Computed values

Crystal	Symmetry	Case	Theory	Remark	Photon energy at which absorption reaches 1 per μm [eV]
RbTi2O2F5	Pmm2	-	r²SCAN with independent particles and HSE06's gap, where absorption reaches 1 per μm	0.49 eV above the gap	5.70
Rb2Na2ZnP2	R-3m	gap: HSE06, wavelength: 589, thickness: 500	r²SCAN with independent particles and HSE06's gap, where absorption reaches 1 per μm	-	2.17
InSn2F5	P-1	-	r²SCAN with independent particles and HSE06's gap, where absorption reaches 1 per μm	by direct transitions alone, 0.28 eV above the indirect gap	3.60
Sb2SiS2F6	C2	-	r²SCAN+rVV10 with independent particles and HSE06's gap, where absorption reaches 1 per μm	-	3.51
Sr2Sb2O2S3	C2/c	-	r²SCAN+rVV10 with independent particles and HSE06's gap, where absorption reaches 1 per μm	by direct transitions alone, 0.12 eV above the indirect gap	2.39
chlorargyrite (AgCl)	-	gap: HSE06, wavelength: 589, thickness: 500	r²SCAN+rVV10 with independent particles and HSE06's gap, where absorption reaches 1 per μm	by direct transitions alone, 2.21 eV above the indirect gap	4.62
Li4MoO5	Cc	gap: HSE06, wavelength: 1550, thickness: 500	r²SCAN+rVV10 with independent particles and HSE06's gap, where absorption reaches 1 per μm	-	3.96
ZrNCl	P4/nmm	-	r²SCAN+D4 with independent particles and r²SCAN+D4's gap, where absorption reaches 1 per μm	by direct transitions alone, 0.34 eV above the indirect gap	3.00
K3P4F3	P2/m	-	r²SCAN+rVV10 with independent particles and HSE06's gap, where absorption reaches 1 per μm	by direct transitions alone, 0.22 eV above the indirect gap	1.45
SrHgS2	R-3m	-	r²SCAN with independent particles and HSE06's gap, where absorption reaches 1 per μm	by direct transitions alone, 0.64 eV above the indirect gap	3.81
beta-GaS	-	-	r²SCAN+rVV10 with independent particles and HSE06's gap, where absorption reaches 1 per μm	by direct transitions alone, 0.51 eV above the indirect gap	2.91
Na2SnI4	P-1	gap: HSE06, wavelength: 589, thickness: 500	r²SCAN with independent particles and HSE06's gap, where absorption reaches 1 per μm	by direct transitions alone, 0.03 eV above the indirect gap	2.45
Li3LuF6	R3	gap: HSE06, wavelength: 589, thickness: 500	r²SCAN+rVV10 with independent particles and HSE06's gap, where absorption reaches 1 per μm	-	9.91
1T-SnSe2	P-3m1	-	r²SCAN+rVV10 with independent particles and r²SCAN+rVV10's gap, where absorption reaches 1 per μm	by direct transitions alone, 0.57 eV above the indirect gap	1.47
Be10P2Se7	P3m1	-	r²SCAN+rVV10 with independent particles and HSE06's gap, where absorption reaches 1 per μm	by direct transitions alone, 1.52 eV above the indirect gap	3.70
In2ZrCl6	Fm-3m	gap: HSE06, wavelength: 589, thickness: 500	r²SCAN+rVV10 with independent particles and HSE06's gap, where absorption reaches 1 per μm	by direct transitions alone, 0.50 eV above the indirect gap	4.17
K2BrClF2	Cmcm	gap: HSE06, wavelength: 532, thickness: 500	r²SCAN+rVV10 with independent particles and HSE06's gap, where absorption reaches 1 per μm	by direct transitions alone, 0.15 eV above the indirect gap	4.70
Ba3Al2Te6	C2/c	-	r²SCAN+rVV10 with independent particles and HSE06's gap, where absorption reaches 1 per μm	0.32 eV above the gap	2.81
TiSnOF4	P4	-	r²SCAN with independent particles and HSE06's gap, where absorption reaches 1 per μm	by direct transitions alone, 0.22 eV above the indirect gap	4.84
AgMoO2(AsO4)	Pnma	-	r²SCAN with independent particles and HSE06's gap, where absorption reaches 1 per μm	by direct transitions alone, 0.21 eV above the indirect gap	3.42
Cs2PtCl4F	P4/mmm	-	r²SCAN+rVV10 with independent particles and HSE06's gap, where absorption reaches 1 per μm	0.88 eV above the gap	2.66
MgIn2Se4	P21/m	gap: HSE06, wavelength: 1550, thickness: 500	r²SCAN with independent particles and HSE06's gap, where absorption reaches 1 per μm	-	2.01
Hg4SbF5	C2	-	r²SCAN+rVV10 with independent particles and HSE06's gap, where absorption reaches 1 per μm	by direct transitions alone, 0.06 eV above the indirect gap	1.37
In2Si2O7	C2/m	-	an independent-particle absorption spectrum (r²SCAN, shifted to HSE06's gap)	by direct transitions alone, 0.21 eV above the indirect gap	4.93